## GaN2Sc [R-3m]
GGA-PBEsol results
harmonic average of the effective mass of holes over crystal directions: 0.603 m_0

## GeTe, sheet, +1.5% biaxial strain in its plane
RPBE results
harmonic average of the effective mass of holes over crystal directions: 0.302 m_0
elastic strain energy: 2.101 meV per atom
mean normal membrane stress (tension positive): 0.536 N/m

## Br3Cl3La2 [P-6]
GGA-PBEsol results
remark: doubtful
harmonic average of the effective mass of holes over crystal directions: 0.937 m_0

## Mo2Se3Te [P3m1], under biaxial strain of -1.5% in the (0001) plane
LDA (VWN) results
harmonic average of the effective mass of holes over crystal directions: 1.505 m_0